When trigonal HfS2 (hafnium disulfide) in P-3m1, #164 (1T polytype, in tension along [2-1-10], other stresses relaxed) is calculated with r2SCAN+rVV10, the Young's modulus (at small strain) is 146 GPa.
We ran r2SCAN on SiC in F-43m (in compression along [110], other stresses relaxed) and found that its Young's modulus (at small strain) is 492 GPa.
We ran r2SCAN on InAs in F-43m (in compression along [110], other stresses relaxed) and found that its Young's modulus (at small strain) is 78 GPa.